First-principles data

| Formula | Case | Method | Remark | Mo 3d5/2 BE (vs. E_F, one-point calibration to experiment) [eV] | Mo 3d5/2 core-level shift with respect to the substrate line [eV] | Initial-state Mo 3d5/2 chemical shift referenced to the substrate signal [eV] | Final-state component of the Mo 3d5/2 CLS (referenced to the substrate line) [eV] |
|---|---|---|---|---|---|---|---|
| bare Mo(110) | surface Mo atom (bonded to H and 10 Mo, and to Si of the adsorbate; level with the adsorbate-free surface's top heavy atom; one of 2 alike) beside reacted SiH2(NEt2)2 (split into C8H21N2Si (on Mo) and H (on Mo)), coverage 0.65 per nm² | r2SCAN ΔSCF on r2SCAN+rVV10 geometries | its lab check passed, but had no case like this; other products may be lower | 227.57 | -0.32 | -0.28 | -0.04 |